Simulation summary

With r2SCAN, we obtain for tetragonal Zr₂GeSiO₈ [P4̄m2, no. 115] a calculated widest gap in the density of states around E_F of 5.267 eV and a calculated electronic gap between occupied and empty levels of 5.267 eV.